formula & case & method & remark & initial-state Zn 1s core-level binding energy shift relative to the Zn average in the defect-free film [eV] & initial-state Zn 1s core-level binding energy shift relative to the same atom in the defect-free structure [eV] \\
\hline
amorphous InGaZnO4 of low density (4.75 g/cm³) & Zn atom (bonded to 4 O; 3.30 Å from the defect) at an O vacancy holding two H (charge 0; as two H on metals; the missing O was bonded to 1 In and 3 Zn; nearest metals Zn at 1.9 Å, In at 2.0 Å, Zn at 2.1 Å, Zn at 2.9 Å and Zn at 3.1 Å) & DFT-r2SCAN & not checked against measurements; a learned potential made the glass; with the core hole its sign may differ & -0.31 & -0.12 \\